Simulation summary

Compound & Space group & System & Functional & Remark & Result \\
\hline
CuPt-ordered In₀.₅Ga₀.₅Sb & R3m & (112̄0)-oriented surface, t_film = 4.5 Å & DFT-PBE & - & average nearest-neighbor distance ⟨dNN⟩ 2.701 angstrom; slab thickness d between the centres of the outermost atoms 3.080 angstrom; shortest interatomic distance 2.648 angstrom \\
Hf₃Sc & - & slab cut parallel to the (0001) plane, thickness ≈ 10 Å, Cd substituted for the outermost Hf & DFT-PBE & - & average nearest-neighbor distance ⟨dNN⟩ 3.004 angstrom; vertical distance between the top and bottom atoms 7.592 angstrom; nearest-neighbour separation between a substitutional atom and the host film 3.018 angstrom \\
cesium hexachlorogermanate & Fm3̄m & (111)-oriented surface, t_film = 22.8 Å & DFT (LDA) & - & average nearest-neighbor distance ⟨dNN⟩ 2.558 angstrom; slab thickness d between the centres of the outermost atoms 19.90 angstrom; shortest interatomic distance 2.288 angstrom \\
fluorite-type cobalt disilicide & Fm3̄m & (111)-oriented surface, t_film = 15.3 Å & DFT (LDA) & - & average nearest-neighbor distance ⟨dNN⟩ 2.277 angstrom; slab thickness d between the centres of the outermost atoms 13.54 angstrom; shortest interatomic distance 2.258 angstrom \\
scandium aluminate & C2/m & (001)-oriented surface, t_film = 5.8 Å & DFT-PBE & - & average nearest-neighbor distance ⟨dNN⟩ 1.816 angstrom; slab thickness d between the centres of the outermost atoms 4.477 angstrom; shortest interatomic distance 1.744 angstrom \\
ThCr2Si2-type Ni₂BaAs₂ & - & (100)-oriented surface, t_film = 8.2 Å & DFT-PBEsol & - & average nearest-neighbor distance ⟨dNN⟩ 2.492 angstrom; slab thickness d between the centres of the outermost atoms 6.397 angstrom; shortest interatomic distance 2.263 angstrom \\
VTl₂CS & P6̄m2 & (112̄0)-oriented surface, t_film = 5.2 Å & DFT-PBEsol & - & average nearest-neighbor distance ⟨dNN⟩ 2.325 angstrom; slab thickness d between the centres of the outermost atoms 4.254 angstrom; shortest interatomic distance 1.797 angstrom \\
AuNi₂Ir & Pmmm & (110)-oriented surface, t_film = 6.5 Å & DFT-PBE & - & average nearest-neighbor distance ⟨dNN⟩ 2.552 angstrom; slab thickness d between the centres of the outermost atoms 4.664 angstrom; shortest interatomic distance 2.460 angstrom \\
In₆TeSSe₄ & Cm & two-dimensional crystal, 2-layer-thick film & PBE+D3(BJ) & - & average nearest-neighbor distance ⟨dNN⟩ 2.642 angstrom; vertical distance between the top and bottom atoms 14.04 angstrom; avg. interlayer spacing 8.411 angstrom \\
ordered W₀.₅Mo₀.₅SSe & Cm & two-dimensional crystal, 1-layer & PBE+D3(BJ) & - & average nearest-neighbor distance ⟨dNN⟩ 2.447 angstrom; vertical distance between the top and bottom atoms 3.396 angstrom; length of lattice vector a 3.216 angstrom; lattice parameter b 5.568 angstrom \\
ScAuGe & P4/nmm & (100) surface, 9.5 Å film & DFT-PBE & - & average nearest-neighbor distance ⟨dNN⟩ 2.724 angstrom; slab thickness d between the centres of the outermost atoms 7.463 angstrom; shortest interatomic distance 2.626 angstrom \\
lanthanum scandate & P6₃/mmc & (101̄0)-oriented surface, t_film = 9.7 Å & DFT-PBEsol & - & average nearest-neighbor distance ⟨dNN⟩ 2.102 angstrom; slab thickness d between the centres of the outermost atoms 8.561 angstrom; shortest interatomic distance 1.963 angstrom \\
In5P3As2 & R3m & (11-20) surface, 4.2 Å film & DFT-PBEsol & - & average nearest-neighbor distance ⟨dNN⟩ 2.510 angstrom; slab thickness d between the centres of the outermost atoms 2.824 angstrom; shortest interatomic distance 2.482 angstrom \\
L10 CoPt & P4/mmm & (110) surface, 3.8 Å film & DFT-PBEsol & - & average nearest-neighbor distance ⟨dNN⟩ 2.463 angstrom; slab thickness d between the centres of the outermost atoms 1.870 angstrom; shortest interatomic distance 2.428 angstrom \\
TiHfN & Pmn2₁ & (100)-oriented surface, t_film = 7.9 Å & DFT-PBE & - & average nearest-neighbor distance ⟨dNN⟩ 2.064 angstrom; slab thickness d between the centres of the outermost atoms 6.221 angstrom; shortest interatomic distance 1.939 angstrom \\
WTe2 & Pmn21 & sheet, 2 layers & PBE+D3(BJ) & - & average nearest-neighbor distance ⟨dNN⟩ 2.748 angstrom; vertical distance between the top and bottom atoms 11.06 angstrom; avg. interlayer spacing 6.870 angstrom \\
FeNiB2 & Pmn21 & (100) surface, 4.6 Å film & DFT-PBE & doubtful & average nearest-neighbor distance ⟨dNN⟩ 1.939 angstrom; slab thickness d between the centres of the outermost atoms 3.151 angstrom; shortest interatomic distance 1.818 angstrom \\
corundum-type In2O3 & R-3c & (0001) surface, 9.8 Å film & DFT-PBE & - & average nearest-neighbor distance ⟨dNN⟩ 2.102 angstrom; slab thickness d between the centres of the outermost atoms 7.561 angstrom; shortest interatomic distance 2.009 angstrom \\
ZrHf₂CN₂ & Imm2 & (010)-oriented surface, t_film = 9.1 Å & DFT-PBEsol & - & average nearest-neighbor distance ⟨dNN⟩ 2.178 angstrom; slab thickness d between the centres of the outermost atoms 6.910 angstrom; shortest interatomic distance 2.084 angstrom \\
KMgAs & P4/nmm & (100) surface, 6.9 Å film & DFT-PBE & - & average nearest-neighbor distance ⟨dNN⟩ 2.915 angstrom; slab thickness d between the centres of the outermost atoms 4.774 angstrom; shortest interatomic distance 2.569 angstrom \\
PdCoFe₂ & P4/mmm & (110)-oriented surface, t_film = 7.6 Å & DFT-PBEsol & - & average nearest-neighbor distance ⟨dNN⟩ 2.439 angstrom; slab thickness d between the centres of the outermost atoms 5.800 angstrom; shortest interatomic distance 2.361 angstrom \\
ordered In₀.₅Ga₀.₅Se₀.₂₅S₀.₇₅ & - & two-dimensional crystal & DFT-PBEsol & - & average nearest-neighbor distance ⟨dNN⟩ 2.451 angstrom; vertical distance between the top and bottom atoms 5.078 angstrom; length of lattice vector a 3.738 angstrom; lattice parameter b 6.467 angstrom; mean bond length at the S site for 3-fold coordination 2.423 angstrom; mean bond length at the Se site for 3-fold coordination 2.591 angstrom \\
Mo₃S₄SeTe & Cm & two-dimensional crystal, 2-layer-thick film & r2SCAN+D3(BJ) & - & average nearest-neighbor distance ⟨dNN⟩ 2.445 angstrom; vertical distance between the top and bottom atoms 10.21 angstrom; avg. interlayer spacing 6.518 angstrom \\
tantalum & - & slab cut parallel to the (001) plane, thickness ≈ 10 Å, W substituted for the outermost Ta & DFT-PBE & - & average nearest-neighbor distance ⟨dNN⟩ 2.750 angstrom; vertical distance between the top and bottom atoms 7.654 angstrom; nearest-neighbour separation between a substitutional atom and the host film 2.684 angstrom \\
NiAs-type manganese antimonide & - & (101̄0)-oriented surface, t_film = 7.1 Å & DFT-PBE & - & average nearest-neighbor distance ⟨dNN⟩ 2.700 angstrom; slab thickness d between the centres of the outermost atoms 5.923 angstrom; shortest interatomic distance 2.676 angstrom \\
InGaO3 & R-3 & (0001) surface, 18.6 Å film & DFT (LDA) & - & average nearest-neighbor distance ⟨dNN⟩ 1.970 angstrom; slab thickness d between the centres of the outermost atoms 16.63 angstrom; shortest interatomic distance 1.902 angstrom \\
OsMo & P6̄m2 & (112̄0)-oriented surface, t_film = 6.9 Å & DFT-PBEsol & - & average nearest-neighbor distance ⟨dNN⟩ 2.577 angstrom; slab thickness d between the centres of the outermost atoms 5.388 angstrom; shortest interatomic distance 2.551 angstrom \\
PdPtTe2 & C2/m & (001) surface, 13.6 Å film & DFT-PBE & - & average nearest-neighbor distance ⟨dNN⟩ 2.593 angstrom; slab thickness d between the centres of the outermost atoms 14.15 angstrom; shortest interatomic distance 2.564 angstrom \\
Ru2CoCu & Pmmm & (110) surface, 6.3 Å film & DFT-PBEsol & doubtful & average nearest-neighbor distance ⟨dNN⟩ 2.493 angstrom; slab thickness d between the centres of the outermost atoms 4.364 angstrom; shortest interatomic distance 2.429 angstrom \\
lanthanum yttrium oxide & P3m1 & (112̄0)-oriented surface, t_film = 3.8 Å & DFT-PBEsol & - & average nearest-neighbor distance ⟨dNN⟩ 2.158 angstrom; slab thickness d between the centres of the outermost atoms 2.416 angstrom; shortest interatomic distance 2.116 angstrom \\
indium bismuthide & F4̄3m & (110)-oriented surface, t_film = 4.8 Å & DFT-PBEsol & - & average nearest-neighbor distance ⟨dNN⟩ 2.878 angstrom; slab thickness d between the centres of the outermost atoms 3.071 angstrom; shortest interatomic distance 2.878 angstrom \\
indium & R3̄m & (101̄1)-oriented surface, t_film = 8.6 Å & DFT-PBE & - & average nearest-neighbor distance ⟨dNN⟩ 3.263 angstrom; slab thickness d between the centres of the outermost atoms 5.547 angstrom; shortest interatomic distance 3.263 angstrom \\